Computed values

* Al1 Ge4 Pt3 Y2 (P-4m2, #115), indium on the germanium site (site 3 of 3), 1-in-16 replacement: r²SCAN+SOC (remark: doubtful: it includes the strain energy of another functional's geometry) energy of substitution 0.8 eV
* Ba5Ta4O15 (P-3m1), P substituting for O (site 1 of 3), 1 in 15: HSE (remark: doubtful: it includes the strain energy of another functional's geometry) energy of substitution 7.2 eV
* Cr1 Mn1 V2 (P4/mmm, #123), molybdenum on the manganese site, 1-in-8 replacement: r²SCAN energy of substitution 0.5 eV
* Au2 Ba1 S4 Sn1 (I222, #23), chlorine on the sulfur site, 1-in-16 replacement: r²SCAN+D3(BJ) (remark: doubtful: it includes the strain energy of another functional's geometry) energy of substitution 0.4 eV